Crystal & System & Functional & Remark & Result \\
\hline
O vacancy near the interface of a-Al₂O₃ on ML MoS₂ & a-Al₂O₃ side, 5.2 Å from interface 1, site with 3 Al nearest neighbors & HISS & one site in one model; one charge is only metastable; not converged with the cell's size; a lower structure may be missing; the same calculation in HSE06 missed its lab check & E(+2/0) − Ev, 1L-MoS₂ 3.55 eV \\
interstitial H atom close to the interface of amorphous SiO₂ with single-layer MoS₂ & ML MoS₂, d = 0.4 Å from interface 2, coordinated by 1 O for q = +1 and by 1 S for q = -1 & r²SCAN+rVV10 & one site in one model; a metastable level in HSE06; the same calculation in HSE06 missed its lab check & E(0/-1) − Ev, 1L-MoS₂ 1.62 eV \\
an O vacancy with added H near the interface of amorphous HfO2 on monolayer MoS2 & 1.1 Å into the amorphous HfO2 from interface 1 & HSE06+D3(BJ) & one site in one model; a metastable level; the passivant doesn't stay bonded at the defect; includes a wider rearrangement of the stack; a broken-symmetry spin state; its depth differs with its charge; this method missed its lab check & E(0/-1) − Ev, 1L-MoS₂ 1.71 eV \\